Formula & System & Functional & Remark & Result \\
\hline
hydroxylated monoclinic HfO2(-111), with 2.3 terminal OH and 2.3 bridging OH per nm² & inhibitor layer of butanethiol (bound by BuSH + OH* → C4H9S* + H2O), 1.31 nm² cell, 0.8 molecules per nm² & r2SCAN+rVV10 & - & slab HOMO energy vs. vacuum -5.99 eV; slab CBM vs. vacuum -1.96 eV \\
bare tungsten(110) & reaction C8H18O3P* + H2O → OctPO3H2 + OH* at a full inhibitor layer of octylphosphonic acid (bound by OctPO3H2 → PC8H18O3* + ½ H2; 5.4 per nm²), 1.48 nm² supercell, gas pressure 10 Pa & transition-state theory on rev-vdW-DF2//r2SCAN+rVV10 & r2SCAN+rVV10 missed its lab check on layers' densities and losses; the loss may only thin the layer; with estimated vibrations & log10 of the site-normalised net rate (s⁻¹) at 150 °C, parallel reactions not considered -12.5; log10 of the site-normalised net rate (s⁻¹) at 250 °C, parallel reactions not considered -7.9; log10 of the site-normalised net rate (s⁻¹) at 350 °C, parallel reactions not considered -4.8; log10 of the site-normalised net rate (s⁻¹) at 450 °C, parallel reactions not considered -2.5 \\
O-terminated TiN(111) with 1 ML O on the sites of the next N layer and H on 1/3 of the O atoms & tetrakis(dimethylamido)hafnium adsorbed on a full inhibitor layer of 3-hexyne (bound by hexyne + H* → C6H11*; 3.1 per nm²), less one molecule per cell,, simulation cell cross-section 1.62 nm² & r2SCAN+rVV10 & - & closest H···H contact between the adsorbed molecule and the inhibitor layer 2.15 angstrom; height of the precursor's Hf relative to the undisturbed layer's topmost non-H atom 3.0 angstrom; Bader charge of the adsorbate 0.02 e \\